Simulation summary

free-standing defect-free graphene with one Mo adatom, at 6% biaxial tensile strain, adsorption site, 72-atom periodic sheet
functional: r²SCAN+rVV10
work function of the atom-bearing side: 4.10 eV

(001)-(2×1) surface of Ge, clean away from the reaction site, reaction PH2* → PH* + H* (decomposition of an adsorbed fragment; the group's H moves to a surface Ge atom that is three or more bonds from its site, and its P atom bonds to a surface Sn atom that is bonded to its site) at the two atoms of one dimer (Ge-PH2 and Sn-H), surface supercell of 2.56 nm²
functional: r²SCAN+rVV10
r(H-Ge), bond formed, in the product geometry: 1.55 Å
r(P-Sn), bond formed, in the product geometry: 2.57 Å

a stack of α-In2Se3-type Ga2Se3 (fourfold side down), α-In2Se3-type Ga2Se3 (fourfold side up) and α-In2Se3-type Ga2Se3 (fourfold side down) (bottom to top) in AbBcA BcAaB AbBcA stacking, sites lettered from the bottom, anions in capitals
functional: HSE06 on r²SCAN+rVV10 geometries
remark: not checked against measurements
proportion of the conduction-band-edge state localised in layer 2 from the bottom: 45 %
proportion of the conduction-band-edge state localised in layer 3 from the bottom: 37 %

Al(CH3CH(CH2)CH3)(CH3)* decomposition to Al(CH3CH(CH2)CH3)* and CH3* on aluminum-terminated Al3Ta(110)
functional: harmonic transition-state theory on r²SCAN+rVV10//rev-vdW-DF2
remark: the same calculation in rev-vdW-DF2 missed its lab check on barriers; no saddle, as the path falls straight to the products
log10(kf/s⁻¹) at 200 °C: 10.0
log10(kf/s⁻¹) at 300 °C: 10.8
log10(kf/s⁻¹) at 400 °C: 11.1
common logarithm of the rate constant of the back reaction in s⁻¹ per site, at 300 °C and unit coverages: 13.0

freestanding (100)-oriented Hf0.5Zr0.5O2 thin film 6 cation layers thick, cut from the ferroelectric orthorhombic Pca2_1 phase, polar axis c, Hf and Zr in alternate planes, with 1 × (3 O replaced by 2 N) on each face per 26 Å² cell
functional: HSE06 on r²SCAN+rVV10 geometries
remark: not checked against measurements
surface energy per unit area (mean of both faces, relative to the crystal and free NH3 and H2O at 0 K): 4.73 J/m^2
E_rel w.r.t. bulk monoclinic P21/c, NH3(g) and H2O(g) at 0 K: 1320.6 meV per cation
polymorph energy of the bulk from which the slab was cut, measured from the monoclinic (P21/c) bulk: 66.5 meV per cation
substitution energy relative to the bare film per 3 O replaced with 2 N, with NH3 as reactant and H2O as product (negative if favourable): 5.219 eV
electron potential energy in vacuum outside the positive polar surface minus that outside the negative one: -0.27 eV
IP − IP_bare (each from the bulk valence band edge and averaged over both faces): 0.16 eV

Mo (110), bare, reaction SiH2(NEt2)2 → SiH(NEt2)2* + H* (SiH2(NEt2)2 = bis(diethylamino)silane) at a full inhibitor layer of aniline (bound by aniline → C6H6N* + ½ H2; 2.6 per nm²), at a gas pressure of 10 Pa, in a 1.54 nm² simulation cell
functional: transition-state theory on r²SCAN+rVV10
remark: not checked against measurements; with estimated vibrations
log10 of the prefactor of the reaction from the adsorbed state in s⁻¹ at 250 °C: 11.7
log10 of the first-order rate constant for reaction of the adsorbed species, in s⁻¹, at 250 °C: -4.7

junction with 2 monolayers of bcc W(110) between two fcc Cu(111) electrodes, written from the bottom layer up, lattice-matched with 9:7:9 surface cells, strains up to 1.7%, close-packed rows misoriented by 7° at the lower interface and 7° at the upper, upper lead in the same crystal orientation as the lower
functional: DFT (PBEsol)
remark: the same calculation in r2SCAN missed its lab check; an idealized interface
Wad of the W/upper Cu interface: 3.97 J/m^2

a-HfO2 and a-SiO2 between two TiN(001) electrodes (+1.7 O/nm²), O atom (bonded to 1 H at 0.99 Å, 1 Si at 1.67 Å and 1 Ti at 2.19 Å; bonded to the added H; 2.1 Å into the amorphous SiO2 from the electrode's outer plane) at interstitial H (2.3 Å into the amorphous SiO2 from the electrode's outer plane) in a stack
functional: r²SCAN ΔSCF
remark: atoms' shifts narrowly missed their lab check; one small model of the interface
XPS binding-energy shift of O 1s from the same atom's defect-free value: 2.62 eV